{"compound": "clean (110) surface of molybdenum", "system": "surface Mo atom (bonded to 10 Mo, and to 2 N and Mo of the adsorbate; 0.2 Å above the adsorbate-free surface's top heavy atom) beside reacted Mo(NtBu)2(NMe2)2 (split into C10H24MoN3 (on Mo) and C2H6N (on Mo)), coverage 0.65 per nm²", "method": "r2SCAN on r2SCAN+rVV10 geometries", "remark": "other products may be lower", "ground-state Bader charge of Mo [e]": 0.32, "Bader charge on Mo in the core-hole state, including the charge of the hole [e]": -0.12}
{"compound": "single interstitial Mo atom in a-HfSiO4", "system": "charge 0, mean over cells", "method": "DFT (r2SCAN)", "remark": "a learned potential made the glass; charge or spin leaves the guest in some cells", "Bader charge of Mo at the start of migration [e]": 1.20, "total spin magnetic moment at the initial NEB endpoint [μ_B]": 3.3, "Mo nearest-neighbor distance before migration [Å]": 2.09, "lattice strain energy of the amorphous network before the migration jump [eV]": 6.35}
{"compound": "an extra Mo atom in amorphous Ni50Ta50", "system": "relaxed from the largest voids, mean over sites", "method": "DFT (r2SCAN)", "remark": "a learned potential made the glass", "Mo Bader charge in the transition state for the lowest-barrier migration hop [e]": -0.24, "Bader volume of Mo at the saddle point of the lowest-barrier hop [Å³]": 16.7, "magnetic moment of Mo at the saddle point of the jump with the lowest migration barrier [μ_B]": 0.0, "nearest-neighbor distance of Mo at the saddle point of the lowest-barrier hop [Å]": 2.42}
{"compound": "clean (0001) surface of cobalt", "system": "Mo atom (in ClMoO2; bonded to 2 O and Cl, and to 2 Co of the surface) of reacted MoO2Cl2 (split into ClMoO2 (on Co) and Cl (on Co)), coverage 1.19 per nm²", "method": "r2SCAN on r2SCAN+rVV10 geometries", "remark": "other products may be lower", "ground-state Bader charge of Mo [e]": 1.79, "Bader charge on Mo in the core-hole state, including the charge of the hole [e]": 1.36, "Mo atomic spin moment (ground state) [μ_B]": -0.22, "Mo atomic spin moment (core-hole state) [μ_B]": 0.51, "number of electrons gained by the adsorbate on core-hole formation from Bader analysis, which overestimates the charge transfer": 1.20}